InBi (P4/nmm), (001) surface, 19.5 Å film / PET-OMAD-S (machine-learned potential) / surface energy σ 0.25 J m-2
ScInO3 (R3c), (11-20) surface, 5.4 Å film / PBEsol / surface energy σ 1.38 J m-2